Calculated properties

| compound | space group | system | method | remark | result |
|---|---|---|---|---|---|
| Ge-I | - | substitutional Mn atom, at the measured lattice, charge -1, spin 2, about Cs symmetry, nucleus: Ge with 4 Ge at 2.43 to 2.46 Å, 4.02 Å from the atom with the most spin, mean of 2 alike | PBEsol on HSE06 geometries | - | spin-up minus spin-down electron count in the atom's Voronoi cell 0.017 electrons |
| wurtzite GaN | P63mc | Fe on Ga's site next to Li on Ga's site, charge -1, spin 3, about Cs symmetry, nucleus: Fe with 4 N at 1.88 to 2.00 Å, part of the defect and with the most spin | r²SCAN on HSE06 geometries | a state with opposed spins is lower; not HSE06's ground state | spin-up minus spin-down electron count in the atom's Voronoi cell 3.970 electrons |
| m-HfO2 | - | C–Y defect pair (C_O–Y_Hf), charge 0, spin 1/2, on the O site with 3 Hf at a mean 2.08 Å, about C1 symmetry, nucleus: Hf with 7 O at 2.05 to 2.22 Å, 3.09 Å from the atom with the most spin | r²SCAN on HSE06 geometries | - | spin-up minus spin-down electron count in the atom's Voronoi cell 0.007 electrons |
| beta-Si3N4 | P63/m | interstitial Ir, charge +2, spin 1/2, about Ci symmetry, nucleus: Ir with 6 N at 2.26 to 2.54 Å, part of the defect and with the most spin | HSE06 | - | spin-up minus spin-down electron count in the atom's Voronoi cell 0.741 electrons; Ns↑ − Ns↓ in the atom's PAW sphere 0.108 electrons; PAW-sphere p spin population of the atom 0.003 electrons; d-orbital spin population in the atom's PAW sphere 0.708 electrons |
| 4H-SiC | - | Ca replacing Si, 4H polytype, charge 0, spin 1, on the quasi-cubic site of Si, about Cs symmetry, nucleus: Si with 4 C at 1.86 to 1.91 Å, 1.86 Å from the atom with the most spin, mean of 4 alike | PBEsol on HSE06 geometries | - | spin-up minus spin-down electron count in the atom's Voronoi cell 0.008 electrons |
| A-type La2O3 | - | Al–Al defect pair (Al_La–Al_La), charge +1, spin 1/2, about C1 symmetry, nucleus: La with 7 O at 2.35 to 2.88 Å, 2.75 Å from the atom with the most spin, mean of 2 alike | DD-PBE0 on HSE06 geometries | - | spin-up minus spin-down electron count in the atom's Voronoi cell -0.004 electrons |
| sinoite (Si2N2O) | - | vanadium replacing Si, charge 0, spin 1/2, about C1 symmetry, nucleus: Si with 1 O at 1.62 Å and 3 N at 1.72 Å, 3.03 Å from the atom with the most spin, mean of 2 alike | r²SCAN on HSE06 geometries | - | spin-up minus spin-down electron count in the atom's Voronoi cell 0.009 electrons |
| C | No. 227 | substitutional Fe atom, charge +1, spin 1/2, about D2d symmetry, nucleus: C with 4 C at 1.54 Å, 3.56 Å from the atom with the most spin, mean of 2 alike | r²SCAN on HSE06 geometries | - | spin-up minus spin-down electron count in the atom's Voronoi cell 0.000 electrons |
| zircon-type HfSiO4 | - | B–F defect pair (B_Si–F_O), charge +1, spin 1/2, about Cs symmetry, nucleus: Hf with 8 O at 2.04 to 2.38 Å, 2.38 Å from the atom with the most spin | DD-PBE0 on HSE06 geometries | - | spin-up minus spin-down electron count in the atom's Voronoi cell -0.006 electrons |
| HfZrO4 | No. 7 | W–O defect pair (W_Hf–O_i), polar orthorhombic phase, Hf and Zr in alternate (001) planes, charge -2, spin 1, about C1 symmetry, nucleus: Hf with 7 O at 2.04 to 2.25 Å, 3.59 Å from the atom with the most spin | r²SCAN on HSE06 geometries | - | spin-up minus spin-down electron count in the atom's Voronoi cell 0.004 electrons |
| diamond cubic Si | Fd-3m | Au on Si's site next to Ga on Si's site, charge 0, spin 1, about C3v symmetry, nucleus: Si with 3 Si at 2.34 to 2.36 Å and 1 Au at 2.42 Å, 2.42 Å from the atom with the most spin, mean of 3 alike | PBEsol on HSE06 geometries | the ground state is unsure | spin-up minus spin-down electron count in the atom's Voronoi cell 0.200 electrons |
| zinc-blende GaAs | F-43m | O on As's site next to Te on As's site, charge +1, spin 1/2, about C1 symmetry, nucleus: Ga with 4 As at 2.45 Å, 4.05 Å from the atom with the most spin, the lower in isotropic coupling's size of 2 such | r²SCAN on HSE06 geometries | this charge is never the stable one | spin-up minus spin-down electron count in the atom's Voronoi cell 0.024 electrons |
| C-type Y2O3 | - | Ge replacing Y, charge 0, spin 1/2, on the Y site with 6 O at a mean 2.28 Å, about C3 symmetry, nucleus: Y with 6 O at 2.26 to 2.31 Å, 5.17 Å from the atom with the most spin, mean of 3 alike | PBEsol on HSE06 geometries | this charge is never the stable one | spin-up minus spin-down electron count in the atom's Voronoi cell 0.001 electrons |
| bixbyite In2O3 | - | Cd replacing In, charge 0, spin 1/2, on the In site with 6 O at a mean 2.19 Å, about C2 symmetry, nucleus: Cd with 6 O at 2.14 to 2.35 Å, part of the defect, 2.14 Å from the atom with the most spin | r²SCAN on HSE06 geometries | - | spin-up minus spin-down electron count in the atom's Voronoi cell 0.095 electrons |
| 3C-GaP | - | N–O defect pair (N_P–O_P), charge 0, spin 1/2, about Cs symmetry, nucleus: P with 4 Ga at 2.35 to 2.43 Å, 2.43 Å from the atom with the most spin, mean of 2 alike | HSE06 | - | spin-up minus spin-down electron count in the atom's Voronoi cell 0.070 electrons; Ns↑ − Ns↓ in the atom's PAW sphere 0.007 electrons; PAW-sphere p spin population of the atom 0.030 electrons; d-orbital spin population in the atom's PAW sphere 0.003 electrons |
| α-Al2O3 | - | interstitial Ni atom, charge +1, spin 1/2, about Ci symmetry, nucleus: Al with 6 O at 1.84 to 1.99 Å, 3.68 Å from the atom with the most spin, mean of 2 alike | HSE06 | - | spin-up minus spin-down electron count in the atom's Voronoi cell 0.002 electrons; PAW-sphere p spin population of the atom 0.001 electrons |
| rutile SnO2 | - | Ga–vacancy defect pair (Ga_Sn–Vac_O), charge +2, spin 1/2, about Cs symmetry, nucleus: Sn with 6 O at 2.04 to 2.10 Å, 4.85 Å from the atom with the most spin, mean of 2 alike | DD-PBE0 on HSE06 geometries | - | spin-up minus spin-down electron count in the atom's Voronoi cell 0.000 electrons |
| β-Ga2O3 | No. 12 | Fe–Li defect pair (Fe_Ga–Li_Ga), charge +1, spin 3, on the Ga site with 4 O at a mean 1.84 Å and the Ga site with 6 O at a mean 2.00 Å, about C1 symmetry, nucleus: Fe with 6 O at 1.71 to 2.13 Å, part of the defect and with the most spin | DD-PBE0 on HSE06 geometries | - | spin-up minus spin-down electron count in the atom's Voronoi cell 3.584 electrons |
| zincblende InP | No. 216 | Pt replacing In, charge +1, spin 1, about Cs symmetry, nucleus: In with 4 P at 2.55 to 2.60 Å, 4.13 Å from the atom with the most spin, mean of 2 alike | PBEsol on HSE06 geometries | the ground state is unsure | spin-up minus spin-down electron count in the atom's Voronoi cell 0.026 electrons |
| monoclinic ZrO2 | No. 14 | Hf–Ti defect pair (Hf_Zr–Ti_Zr), charge -1, spin 1/2, about C1 symmetry, nucleus: Ti with 7 O at 2.03 to 2.34 Å, part of the defect and with the most spin | PBEsol on HSE06 geometries | - | spin-up minus spin-down electron count in the atom's Voronoi cell 0.788 electrons |
| zinc-blende SiGe | F-43m | Zn on Si's site, an ordered alloy, charge 0, spin 1, about C3v symmetry, nucleus: Ge with 4 Si at 2.40 to 2.41 Å, 3.91 Å from the atom with the most spin, mean of 6 alike | DD-PBE0 on HSE06 geometries | probably depends on the cell's size | spin-up minus spin-down electron count in the atom's Voronoi cell 0.026 electrons |
| alpha-quartz SiO2 | P3221 | C on O's site next to S on O's site, charge +1, spin 1/2, about C1 symmetry, nucleus: Si with 3 O at 1.61 Å and 1 C at 1.86 Å, 1.86 Å from the atom with the most spin | DD-PBE0 on HSE06 geometries | - | spin-up minus spin-down electron count in the atom's Voronoi cell 0.004 electrons |